Simulation summary

## TiNbRu4Al2 in R-3m, -1% biaxial strain in the (0001) plane
r2SCAN meta-GGA results
strain normal to the (0001) plane: 0.885 %

## WMo2N3 in P-3m1, -1.6% biaxial strain in the (0001) plane
GGA-PBEsol results
strain normal to the (0001) plane: 1.048 %

## RuCu4Al10 in R-3m, +1.6% biaxial strain in the (0001) plane
GGA-PBEsol results
strain normal to the (0001) plane: -1.189 %

## CdGeN2 (cadmium germanium nitride) in R3m, +1% biaxial strain in the (0001) plane
GGA-PBE results
strain normal to the (0001) plane: -0.572 %

## CoCu5Sn6 in R-3, -3% biaxial strain in the (0001) plane
GGA-PBE results
strain normal to the (0001) plane: 2.656 %

## Bi6TeSe5 in P3m1, +2% biaxial strain in the (0001) plane
PBE+D3(BJ) results
strain normal to the (0001) plane: -2.352 %

## BaMnO3 (barium manganese trioxide) in P63mc, -0.75% biaxial strain in the (0001) plane
GGA-PBEsol results
strain normal to the (0001) plane: 0.039 %

## VSnS2Se2 in P3m1, +2.25% biaxial strain in the (0001) plane
PBE+D3(BJ) results
strain normal to the (0001) plane: -1.896 %

## MgSiAs2 (magnesium silicon arsenide) in R-3m, +1% biaxial strain in the (0001) plane
GGA-PBEsol results
strain normal to the (0001) plane: -0.689 %

## Cd6S3Se2Te in P3m1, +1.5% biaxial strain in the (0001) plane
GGA-PBE results
strain normal to the (0001) plane: -1.305 %

## CaH2O2 in P-3m1, +1.5% biaxial strain in the (0001) plane
PBE+D3(BJ) results
strain normal to the (0001) plane: -0.823 %

## ordered Ba0.5Sr0.5Pt5 in P6/mmm, -1% biaxial strain in the (0001) plane
GGA-PBE results
strain normal to the (0001) plane: 0.770 %